Hf₂ZrSe₃S₃, 2D slab
functional: WC
remark: doubtful
VBM depth below vacuum: 6.03 eV

ordered ZnS₀.₂₅Se₀.₇₅ in R3m, (112̄0)-oriented surface, slab thickness = 3.9 Å
functional: r2SCAN
VBM depth below vacuum: 6.08 eV

PdF2 in Pa-3, (001) surface, 10.5 Å film
functional: PBEsol
remark: doubtful: the cells may differ in a second way, such as a distortion that only some of them made, so their differences needn't come from the stated change
VBM depth below vacuum: 6.47 eV

Hf₃ZrSSe₇ in Cm, 2D slab, thickness 1 layer
functional: PBE+D3(BJ)
VBM depth below vacuum: 5.57 eV

ordered GeAs₀.₅P₀.₅, 2D slab
functional: RPBE
remark: doubtful
VBM depth below vacuum: 5.38 eV

ordered Mg₀.₂₅Zn₀.₇₅O in R3m, (112̄0)-oriented surface, slab thickness = 4.8 Å
functional: LDA
VBM depth below vacuum: 6.06 eV

brookite (titanium dioxide), (010)-oriented surface, slab thickness = 4.6 Å
functional: LDA
VBM depth below vacuum: 8.42 eV
experimental value: TiO2 (anatase, I41/amd): ionisation energy 7.3 eV (valence band maximum relative to vacuum)

ordered Ge₀.₇₅Sn₀.₂₅ in P3̄m1, (101̄0)-oriented surface, 14.4 Å thick hydrogen-passivated film
functional: PBE+D3(BJ)
VBM depth below vacuum: 4.29 eV

zirconium nitride chloride in R3̄m, 2D slab, number of layers: 2
functional: r²SCAN+D3(BJ)
VBM depth below vacuum: 6.85 eV

Ga₄AlP₄As in Imm2, (100)-oriented surface, slab thickness = 7.8 Å
functional: PBE+D3(BJ)
VBM depth below vacuum: 5.40 eV

4H-cadmium iodide in P6₃mc, 2D slab, number of layers: 2
functional: HSE06@PBE
VBM depth below vacuum: 6.86 eV

CdInAlO₄ in R3m, (112̄0)-oriented surface, slab thickness = 5.0 Å
functional: HSE06
VBM depth below vacuum: 6.51 eV